Si$_{52}$N$_{56}$H$_{16}$ model of Si-rich a-SiN:H with 13% hydrogen content, reaction Si-N + HF → Si-F + H-N of one molecule with one Si-N bond, for one typical Si–N bond of length 1.75 Å, Si bound to 1 H and 3 N, departing N bound to 3 Si, Si–N–Si angles of 108° and 125° to this bond
functional: r2SCAN+rVV10
remark: not checked against measurements; the glass is a bond-switching model
reactant complex energy with respect to the isolated molecule and the empty glass: -0.53 eV

vitreous Hf$_{2}$Si$_{2}$O$_{5}$N$_{2}$, reaction Si-O + HF → Si-F + H-O of one molecule with one Si-O bond, at one 1.6 Å bond picked for a low transition state, with the attacked Si bonded to 3 O and 1 N, and the leaving O to 1 Si and 1 Hf at an angle of 137° to the bond
functional: PBE0-D3(BJ) on r2SCAN+rVV10 geometries
remark: not checked against measurements; a learned potential made the glass; other bonds change too; the search is unsure in glasses with a metal
reactant complex energy with respect to the isolated molecule and the empty glass: -0.41 eV

amorphous SiBCN with 8% H (modelled as Si28B24N54C8H10), reaction B-C + NH3 → B-NH2 + H-C of one molecule with one B-C bond, at one 1.57 Å bond picked as typical, with the attacked B bonded to 2 N and 1 C, and the leaving C to 2 B and 2 Si at angles of 108°, 113° and 114° to the bond
functional: PBE0-D3(BJ) on r2SCAN+rVV10 geometries
remark: not checked against measurements; the glass is a bond-switching model; this glass's gap and easiest reactions may be those of defects
reactant complex energy with respect to the isolated molecule and the empty glass: -0.55 eV

hydrogenated amorphous silicon carbon nitride (SiCN:H) with 39 at.% H (model composition Si$_{36}$N$_{22}$C$_{28}$H$_{54}$), reaction Si-C + HCl → Si-Cl + H-C of one molecule with one Si-C bond, at one 1.92 Å Si–C linkage selected for a low-energy saddle point, target Si bonded to 2 N and 2 C, leaving C to 1 H and 3 Si, with Si–C–X angles of 93°, 102° and 146°
functional: rev-vdW-DF2 on r2SCAN+rVV10 geometries
remark: not checked against measurements; the glass is a bond-switching model
reactant complex energy with respect to the isolated molecule and the empty glass: -0.34 eV

Si$_{40}$O$_{40}$N$_{18}$C$_{10}$H$_{14}$ model of amorphous SiOCN with 11 at.% hydrogen, reaction Si-O + NH3 → Si-NH2 + H-O of one molecule with one Si-O bond, one 1.65 Å bond screened for low saddle-point and product energies, nearest neighbours 2 O plus 2 N for the attacked Si and 2 Si for the leaving O, whose bond angle is 134°
functional: r2SCAN on r2SCAN+rVV10 geometries
remark: not checked against measurements; the glass is a bond-switching model
reactant complex energy with respect to the isolated molecule and the empty glass: -0.43 eV

bond-switch-generated a-SiO$_{2}$ of normal density, reaction Si-O + NH3 → Si-NH2 + H-O of one molecule with one Si-O bond, scission of a representative 1.61 Å bond, with 4 O around the attacked silicon and 2 Si subtending 132° at the leaving oxygen
functional: rev-vdW-DF2 on r2SCAN+rVV10 geometries
remark: not checked against measurements; the glass is a bond-switching model
reactant complex energy with respect to the isolated molecule and the empty glass: -0.18 eV

porous OSG (SiCOH) network of composition Si$_{27}$C$_{18}$O$_{45}$H$_{54}$ with three Si atoms for every two methyl groups, reaction Si-CH3 + HF → Si-F + CH4 of one molecule with one Si-CH3 bond, a single typical 1.84 Å bond between the attacked Si (bound to 3 O, 1 C) and the leaving C (bound to 3 H, 1 Si, angles to the bond 111°, 111°, 111°)
functional: r2SCAN on r2SCAN+rVV10 geometries
remark: not checked against measurements; the glass is a bond-switching model
reactant complex energy with respect to the isolated molecule and the empty glass: -0.20 eV

organosilicate glass (SiCOH) with one methyl group to three Si (modelled as Si30C10O55H30), reaction Si-CH3 + H2 → Si-H + CH4 of one molecule with one Si-CH3 bond, at one 1.83 Å bond picked as typical, with the attacked Si bonded to 3 O and 1 C, and the leaving C to 3 H and 1 Si at angles of 109°, 111° and 113° to the bond
functional: r2SCAN+rVV10
remark: not checked against measurements; the glass is a bond-switching model
reactant complex energy with respect to the isolated molecule and the empty glass: -0.07 eV

borophosphosilicate glass with three B and two P to 14 Si (modelled as Si28B6P4O75), reaction B-O + H2 → B-H + H-O of one molecule with one B-O bond, at one 1.35 Å bond picked as typical, with the attacked B bonded to 3 O, and the leaving O to 1 B and 1 Si at an angle of 149° to the bond
functional: PBE0-D3(BJ) on r2SCAN+rVV10 geometries
remark: not checked against measurements; the glass is a bond-switching model
reactant complex energy with respect to the isolated molecule and the empty glass: -0.11 eV

hydrogenated amorphous silicon nitride (SiN:H) with 20% H (modelled as Si44N62H26), reaction Si-N + CH3OH → Si-OCH3 + H-N of one molecule with one Si-N bond, at one 1.74 Å bond picked as typical, with the attacked Si bonded to 1 H and 3 N, and the leaving N to 3 Si at angles of 111° and 126° to the bond
functional: rev-vdW-DF2 on r2SCAN+rVV10 geometries
remark: not checked against measurements; the glass is a bond-switching model
reactant complex energy with respect to the isolated molecule and the empty glass: 1.55 eV

amorphous Si4O5N2, reaction Si-O + HF → Si-F + H-O of one molecule with one Si-O bond, at one 1.59 Å bond picked as typical, with the attacked Si bonded to 4 O, and the leaving O to 2 Si at an angle of 128° to the bond
functional: PBE0-D3(BJ) on r2SCAN+rVV10 geometries
remark: not checked against measurements; a learned potential made the glass
reactant complex energy with respect to the isolated molecule and the empty glass: -0.30 eV

a-SiC:H (42 at.% H, Si$_{40}$C$_{44}$H$_{60}$), reaction Si-H + H2O → Si-OH + H2 of one molecule with one Si-H bond, single 1.48 Å bond chosen as typical, d(Si–H) = 1.48 Å and d(Si–C) = 1.85, 1.87, 1.89 Å at the attacked Si, leaving H coordinated to 1 Si
functional: rev-vdW-DF2 on r2SCAN+rVV10 geometries
remark: not checked against measurements; the glass is a bond-switching model
reactant complex energy with respect to the isolated molecule and the empty glass: -0.26 eV

amorphous Si2N2O, reaction Si-O + H2 → Si-H + H-O of one molecule with one Si-O bond, at one 1.64 Å bond picked as typical, with the attacked Si bonded to 1 O and 3 N, and the leaving O to 2 Si at an angle of 157° to the bond
functional: r2SCAN+rVV10
remark: not checked against measurements; a learned potential made the glass
reactant complex energy with respect to the isolated molecule and the empty glass: 0.06 eV

Si$_{32}$C$_{16}$O$_{48}$H$_{32}$ supercell representing OSG (SiCOH) with one CH$_{2}$ bridge per three oxygen bridges, reaction Si-O + NH3 → Si-NH2 + H-O of one molecule with one Si-O bond, for one 1.62 Å Si–O bond chosen for its low-energy transition state, attacked Si coordinated by 4 O, leaving O by 2 Si, Si–O–Si angle 162°
functional: r2SCAN on r2SCAN+rVV10 geometries
remark: not checked against measurements; the glass is a bond-switching model
reactant complex energy with respect to the isolated molecule and the empty glass: -0.07 eV

amorphous phosphosilicate with a 1:8 phosphorus-to-silicon atom ratio (represented by Si$_{32}$P$_{4}$O$_{74}$), reaction P-O + H2 → P-H + H-O of one molecule with one P-O bond, scission of a representative 1.59 Å bond, with 4 O around the attacked phosphorus and 2 P subtending 133° at the leaving oxygen
functional: PBE0-D3(BJ) on r2SCAN+rVV10 geometries
remark: not checked against measurements; the glass is a bond-switching model
reactant complex energy with respect to the isolated molecule and the empty glass: -0.10 eV

H-free amorphous silicon oxycarbide with 9 at.% C (Si$_{42}$C$_{10}$O$_{64}$ model), reaction Si-C + NH3 → Si-NH2 + H-C of one molecule with one Si-C bond, local environment of one typical 1.89 Å bond: 2 O and 2 C around the attacked Si, 4 Si around the leaving C, whose remaining bonds make 84°, 103° and 112° with that bond
functional: rev-vdW-DF2 on r2SCAN+rVV10 geometries
remark: not checked against measurements; the glass is a bond-switching model; other bonds change too
reactant complex energy with respect to the isolated molecule and the empty glass: 0.56 eV

hydrogenated amorphous silicon carbonitride (SiCN:H) with 21% H (modelled as Si46N32C26H28), reaction Si-H + HF → Si-F + H2 of one molecule with one Si-H bond, at one 1.49 Å bond picked for a low transition state, with the attacked Si bonded to 1 H, 1 N and 2 C, and the leaving H to 1 Si
functional: r2SCAN on r2SCAN+rVV10 geometries
remark: not checked against measurements; the glass is a bond-switching model; other bonds change too; this glass's gap and easiest reactions may be those of defects
reactant complex energy with respect to the isolated molecule and the empty glass: -0.31 eV

a-SiO$_{2}$ with OH:Si = 1:6 (Si$_{36}$O$_{75}$H$_{6}$ cell), reaction Si-O + HCl → Si-Cl + H-O of one molecule with one Si-O bond, scission of a representative 1.6 Å bond, with 4 O around the attacked silicon and 2 Si subtending 150° at the leaving oxygen
functional: r2SCAN+rVV10
remark: not checked against measurements; the glass is a bond-switching model
reactant complex energy with respect to the isolated molecule and the empty glass: -0.43 eV

vitreous Ta$_{2}$O$_{5}$, reaction Ta-O + HF → Ta-F + H-O of one molecule with one Ta-O bond, for one 2.06 Å Ta–O bond chosen for its low-energy transition state, attacked Ta coordinated by 5 O, leaving O by 2 Ta, Ta–O–Ta angle 139°
functional: PBE0-D3(BJ) on r2SCAN+rVV10 geometries
remark: not checked against measurements; a learned potential made the glass; other bonds change too; the search is unsure in glasses with a metal
reactant complex energy with respect to the isolated molecule and the empty glass: -0.22 eV

fluorosilicate glass (SiOF) with 7% F (modelled as Si36F8O68), reaction Si-F + HBr → Si-Br + HF of one molecule with one Si-F bond, at one 1.58 Å bond picked for a low transition state, with the attacked Si bonded to 1 F and 3 O, and the leaving F to 1 Si
functional: rev-vdW-DF2 on r2SCAN+rVV10 geometries
remark: not checked against measurements; the glass is a bond-switching model
reactant complex energy with respect to the isolated molecule and the empty glass: -0.41 eV